Q: What does DFT-r2SCAN give for orthorhombic Ga3ZnLa2 (Fmmm)?
A: The zinc electric field gradient (Vzz) is 5.46 ×10²¹ V/m², the EFG asymmetry parameter η at the Zn site is 0.07, the magnitude of the Zn quadrupole coupling constant is 16.1 MHz and the highest NQR transition frequency for Zn is 4.83 MHz.

Q: What does DFT-r2SCAN give for trigonal Ga2CrNb3C2 (P3m1)?
A: The chromium electric field gradient (Vzz) is 0.52 ×10²¹ V/m², the EFG asymmetry parameter η at the Cr site is 0.00, the magnitude of the Cr quadrupole coupling constant is 1.88 MHz and the highest NQR transition frequency for Cr is 0.938 MHz.